DFT results

interstitial diffusion of B along the (101) twin boundary of the C54 phase of TiSi2, axis convention a < b < c (shortest to longest) by r2SCAN meta-GGA (remark: not checked against measurements) => segregation energy from the same defect in bulk TiSi2 (negative if bound) 0.22 eV